aqueous [VO2(C2H4O2)(H2O)3]⁺, distorted octahedral, singlet, ligand bound by 1 carboxyl O, protonated at carboxyl O; ligand, in any protonation state: acetate / B3LYP-D4/C-PCM with no outer waters / O-H bond length of the most positive H: 0.973 Å / zero-point energy: 379.8 kJ/mol / coordination number of V: 6
[VF2(OH)(H2O)3]⁺ in aqueous solution, octahedral structure, 2S + 1 = 2 / B3LYP-D4/C-PCM with no outer waters / O-H bond length of the most positive H: 0.974 Å / zero-point energy: 245.0 kJ/mol / coordination number of V: 6
[Sc(HO2)(OH)(H2O)4]⁺ in aqueous solution, distorted pentagonal bipyramidal, singlet, ligand bound by 1 O and 1 OH, protonated at coordinated O; ligand, in any protonation state: peroxide / B3LYP-D4/C-PCM with no outer waters / O-H bond length of the most positive H: 0.970 Å / zero-point energy: 329.3 kJ/mol / coordination number of Sc: 7
neutral complex [Cu(OH)3(H2O)] in water, square-planar geometry, singlet state / B3LYP-D4/C-PCM with no outer waters / O-H bond length of the most positive H: 0.974 Å / zero-point energy: 172.2 kJ/mol / coordination number of Cu: 4
aqueous [ZrF(OH)(H2O)6]²⁺, dodecahedral, singlet / B3LYP-D4/C-PCM with no outer waters / O-H bond length of the most positive H: 0.972 Å / zero-point energy: 432.4 kJ/mol / coordination number of Zr: 8
aqueous-phase C2H4O2S, singlet, protonated at carboxyl O and thiol S; ligand, in any protonation state: thioglycolate / B3LYP-D4/C-PCM with no outer waters / O-H bond length of the most positive H: 0.977 Å / zero-point energy: 159.8 kJ/mol
[MoOF4(OH)]²⁻(aq), octahedral structure, 2S + 1 = 2 / B3LYP-D4/C-PCM with no outer waters / O-H bond length of the most positive H: 0.970 Å / zero-point energy: 60.2 kJ/mol / coordination number of Mo: 6
[RhCl2(H2O)4]⁺ in aqueous solution, singlet octahedral complex / B3LYP-D4/C-PCM with no outer waters / O-H bond length of the most positive H: 0.975 Å / zero-point energy: 276.4 kJ/mol / coordination number of Rh: 6
[SnF3(OH)3]²⁻(aq), singlet octahedral complex / B3LYP-D4/C-PCM with no outer waters / O-H bond length of the most positive H: 0.969 Å / zero-point energy: 113.2 kJ/mol / coordination number of Sn: 6
aqueous-phase H4SiO4, singlet, protonated at O ×4; ligand, in any protonation state: silicate / B3LYP-D4/C-PCM with no outer waters / O-H bond length of the most positive H: 0.969 Å / zero-point energy: 146.7 kJ/mol
neutral complex [Mg(C3H2O4)(H2O)4] in water, octahedral, singlet, ligand bound by 2 carboxyl O; ligand, in any protonation state: malonate / B3LYP-D4/C-PCM with no outer waters / O-H bond length of the most positive H: 0.970 Å / zero-point energy: 396.8 kJ/mol / coordination number of Mg: 6
aqueous [Ru(C6H4O2)(OH)(H2O)3], octahedral, doublet, ligand bound by 2 phenolic O; ligand, in any protonation state: catecholate / B3LYP-D4/C-PCM with no outer waters / O-H bond length of the most positive H: 0.972 Å / zero-point energy: 461.0 kJ/mol / coordination number of Ru: 6
aqueous [Al(C6H16NO3)(OH)(H2O)4]³⁺ ion, octahedral, singlet, ligand bound by 1 alcohol OH, protonated at alcohol O ×2, amine N and coordinated alcohol O; ligand, in any protonation state: triethanolamine / B3LYP-D4/C-PCM with no outer waters / O-H bond length of the most positive H: 0.972 Å / zero-point energy: 933.7 kJ/mol / coordination number of Al: 6
dication [In(C2H3N3)(OH)(H2O)4]²⁺ in water, octahedral, singlet, ligand bound by 1 ring N, protonated at ring N; ligand, in any protonation state: 1,2,3-triazole / B3LYP-D4/C-PCM with no outer waters / O-H bond length of the most positive H: 0.973 Å / zero-point energy: 452.9 kJ/mol / coordination number of In: 6
[SiO(C3H4O3)(OH)2]²⁻(aq), tetrahedral, singlet, ligand bound by 1 alcohol O; ligand, in any protonation state: L-lactate / B3LYP-D4/C-PCM with no outer waters / O-H bond length of the most positive H: 0.968 Å / zero-point energy: 275.1 kJ/mol / coordination number of Si: 4
dication [Al(C4H5O6)(H2O)4]²⁺ in water, octahedral, singlet, ligand bound by 1 alcohol OH and 1 carboxyl O, protonated at alcohol O, carboxyl O and coordinated alcohol O; ligand, in any protonation state: L-tartrate / B3LYP-D4/C-PCM with no outer waters / O-H bond length of the most positive H: 0.973 Å / zero-point energy: 547.0 kJ/mol / coordination number of Al: 6